DFT results

We ran HSE06+D3(BJ) on ZrSn2S3Se3 (P3m1) (+1.5% uniaxial strain along [11-20], other dimensions held) and found that its lowest optical phonon at the zone centre (negative if imaginary) is 25.46 cm⁻¹. We ran PBEsol+D3(BJ) on Mg2Zn2STe2Se (Pm) and found that its volume is 26 Å³/atom. We ran GGA-PBEsol on NaTlCdSe2 (C2/m) and found that its mean distance from the Se site to its first shell of neighbours is 2.967 Å. When Li2IrSb (F-43m) is calculated with r²SCAN-L, the density of states within about 0.2 eV of the Fermi level is 0.468 states/eV per atom and the mean Fermi velocity is 6.698 10⁵ m/s. We ran GGA-PBEsol on CaPdBi2O6 (R3) (remark: doubtful: two programs disagree under PBEsol) and found that its hole mass (harmonic mean over directions) is 1.565 m_e. When Be3ZnS3Se (P3m1) is calculated with MACE-MPA-0 (machine-learned potential), the elastic constant C44 is 37.79 GPa, the Poisson's ratio (Hill average) is 0.276, the longitudinal speed of sound in a polycrystal is 6.514 km/s, the transverse speed of sound in a polycrystal is 3.626 km/s and the elastic Debye temperature is 469.4 K. When SrMgAg2Si2 (P-3m1) is calculated with GGA-PBEsol, the lowest optical phonon at the zone centre (negative if imaginary) is 73.16 cm⁻¹. We ran HSEsol on Zr3TiO8 (P-43m) ((001) biaxial strain, ε_∥ = +1.6%, ε_⊥ = 0) and found that its theoretical band gap is 5.0 eV. We ran r²SCAN+D3(BJ) on bismuth sulfide bromide (P6_3mc) and found that its lowest optical phonon at the zone centre (negative if imaginary) is 19.30 cm⁻¹, its mean lattice thermal conductivity at 300 K is 2.329 W/(m K), its lattice thermal conductivity across the c axis at 300 K is 3.169 W/(m K), its lattice thermal conductivity along the c axis at 300 K is 0.649 W/(m K) and its mean lattice thermal conductivity at 300 K with a single isotope of each element is 2.339 W/(m K). When Zr2Sn (I4/mcm) is calculated with GGA-PBEsol, the volume is 22 Å³/atom. We ran r²SCAN on LaY3Fe4C4 (I4mm) and found that its density of states within about 0.4 eV of the Fermi level is 0.815 states/eV per atom, its shear modulus (Hill average) is 50.96 GPa, its Young's modulus (Hill average) is 130.0 GPa, its elastic constant C11 is 226.1 GPa, its elastic constant C12 is 18.40 GPa and its elastic constant C13 is 68.66 GPa. When I4BrF3 (Imm2) is calculated with rVV10, the energy of formation is -0.9 eV/atom. We ran HSE on Na2AgAsS4 (I-4) and found that its theoretical smallest direct gap is 2.392 eV and its hole mass (harmonic mean over directions) is 0.992 m_e. We ran GGA-PBEsol on Ru2Pt (P-62m) and found that its energy of formation is 0.1 eV/atom. We ran GGA-PBEsol on TiTaSi (P4/nmm) and found that its volume is 16 Å³/atom. When Ti4PN2S (P-6m2) is calculated with HSE12s, the density of states within about 0.2 eV of the Fermi level is 0.301 states/eV per atom. When Mo2AuC (R-3m) is calculated with SOGGA, the density of states within about 0.2 eV of the Fermi level is 0.627 states/eV per atom and the mean Fermi velocity is 4.114 10⁵ m/s. When MoSe3 (P6322) is calculated with GGA-PBEsol, the volume is 22 Å³/atom. When Ba4Zr3PbO12 (Im-3m) is calculated with HSE, the theoretical band gap is 4.0 eV. When Ag2AlGaSe2Te2 (C2) is calculated with r²SCAN+D3(BJ)-ATM, the energy of formation is -0.5 eV/atom. We ran r²SCAN on PbSnSSe (P2/m) ((010) in-plane biaxial strain of -0.8%) (remark: without LO-TO splitting) and found that its top optical phonon is 205 cm-1. We ran r²SCAN on IGZO (R3m) and found that its theoretical band gap is 1.8 eV. As measured, InGaZnO4 (phase not stated) has a band gap of 3.4 eV. When B5AlN4As2 (P3m1) is calculated with PET-OMat-S (machine-learned potential), the bulk modulus is 189 GPa. When MgAs2 (I4_122) is calculated with HSE, the theoretical band gap is 1.5 eV.